Simulation summary

At the r²SCAN+rVV10 level, WMo3Se6Te2 in Cm shows an a of 27.58 Å, a b lattice parameter of 3.363 Å and a unit-cell edge length c of 5.814 Å.

At the MS-B86bl level, a neutral tantalum antisite on the titanium site (TaTi) (site 2 of 2) in Ti$_{2}$Nb$_{3}$Ta$_{2}$C$_{7}$ in Cm, no. 8 (42-site supercell) shows a N(E) within ~0.4 eV of E$_{F}$ of 0.321 states/eV per atom.

According to HSE06 hybrid DFT, the neutral indium vacancy (VIn) (site 1 of 2) in In$_{2}$AlP$_{3}$ in P2$_{1}$, no. 4 (24-site supercell) (remark: doubtful: the moment doesn't fit the electron count, so bands are partly filled on this k-mesh) has a calculated largest energy gap near the Fermi level of 1.433 eV, a calculated electronic gap between occupied and empty levels of 0.000 eV, a total magnetic moment per cell of 1.5 μ_B and a maximum spin magnetic moment on a single atom of 0.440 μ_B.

At the DFT (PBEsol) level, a neutral O interstitial in Sr2Bi3 in Pnna (40-atom cell) shows a N(E) within ~0.4 eV of E$_{F}$ of 0.351 states/eV per atom.

At the SCAN+rVV10 level, Na$_{2}$PdSe$_{2}$ in Cmc2$_{1}$, no. 36 shows a calculated electronic band gap of 0.96 eV.

At the BLYP level, the Li$_{2}$BaMg$_{2}$Si$_{2}$(10-10) surface in R-3m, no. 166 (6.5 Å thick film) (remark: doubtful: it includes the strain energy of another functional's geometry) shows a surface energy γ of 0.80 J/m^2.

According to r2SCAN meta-GGA, the (010) surface of YbPd2Si in Pnma (3.4 Å film) has a work function Φ of 4.43 eV.

According to rev-vdW-DF2, the neutral selenium vacancy (VSe) (site 4 of 7) in HfSn$_{3}$SSe$_{7}$ in P3m1, no. 156 (36-atom cell, μ$_{i}$ = μ$_{i}$(pure element)) has a formation energy of 1.10 eV.

At the DFT-LDA level, a bromine substitutional on chlorine (BrCl) in a sheet of TaGaOCl4 (1/16 substitution) shows an ionization potential of 7.24 eV.

According to vdW-DF-cx, the Sr$_{2}$IrO$_{3}$(100) surface in Immm, no. 71 (5.5 Å thick film) has a N(E) within ~0.2 eV of E$_{F}$ of 0.599 states/eV per atom.

According to HSE06 hybrid DFT, the neutral calcium vacancy (VCa) in CaRh$_{2}$Ge$_{2}$ in I4/mmm, no. 139 (25-atom cell, μ$_{i}$ = μ$_{i}$(pure element)) (remark: doubtful: it includes the strain energy of another functional's geometry) has a formation energy of 3.35 eV.

According to HSE06 hybrid DFT, a neutral sulfur antisite on the tin site (SSn) in PbSnS$_{2}$ in R-3m, no. 166 (32-site supercell) has a calculated largest energy gap near the Fermi level of 0.532 eV and a calculated electronic gap between occupied and empty levels of 0.000 eV. In the lab, undoped PbSnS2 (Pnma) shows an optical gap of 1.05 eV.